Computed values

Task: estimate the r2SCAN meta-GGA result for a (001) slab of Fe4 Mg1 Sn6 (I-42m) (thickness t = 9.5 Å).
Answer: ⟨d_NN⟩ 2.619 Å, z_max − z_min of the slab's atomic positions 9.475 Å and minimum distance between any two atoms 2.396 Å

Task: estimate the DFT (PBEsol) result for a (10-11) slab of Se3 Sn2 (R-3c) (thickness t = 8.7 Å).
Answer: ⟨d_NN⟩ 2.659 Å, z_max − z_min of the slab's atomic positions 7.662 Å and minimum distance between any two atoms 2.553 Å

Q: What does r2SCAN meta-GGA give for a (100) slab of Al5 Ni4 Ru1 (C2/m) (thickness t = 11.8 Å)?
A: The ⟨d_NN⟩ is 2.426 Å, the z_max − z_min of the slab's atomic positions is 10.56 Å and the minimum distance between any two atoms is 2.333 Å.

Task: estimate the r2SCAN meta-GGA result for a (11-20) slab of Al2 La1 Mg1 Pt4 (R-3m) (thickness t = 4.3 Å).
Answer: ⟨d_NN⟩ 2.550 Å, z_max − z_min of the slab's atomic positions 2.722 Å and minimum distance between any two atoms 2.464 Å

Task: estimate the DFT (PBEsol) result for a (11-20) slab of Cu2 Ni3 Ru2 (R3m) (thickness t = 5.2 Å).
Answer: ⟨d_NN⟩ 2.392 Å, z_max − z_min of the slab's atomic positions 3.742 Å and minimum distance between any two atoms 2.339 Å

Q: What does DFT (PBEsol) give for a (10-10)-oriented film of Mg1 Rh2 (around 13 angstroms thick, outermost magnesium swapped out for indium)?
A: The ⟨d_NN⟩ is 2.637 Å, the vertical distance between the top and bottom atoms is 11.88 Å and the first-neighbor distance from a substitutional site to the film's host atoms is 2.899 Å.

Task: estimate the r2SCAN meta-GGA result for a (110) slab of Pt1 V1 (P4/mmm) (thickness t = 17.0 Å).
Answer: ⟨d_NN⟩ 2.649 Å, z_max − z_min of the slab's atomic positions 15.09 Å and minimum distance between any two atoms 2.569 Å

Task: estimate the HSE06 hybrid DFT result for the (010) surface of InAl4As2Sb3 (Cm) (4.3 Å film).
Answer: ⟨d_NN⟩ 2.509 Å, z_max − z_min of the slab's atomic positions 3.173 Å and minimum distance between any two atoms 2.391 Å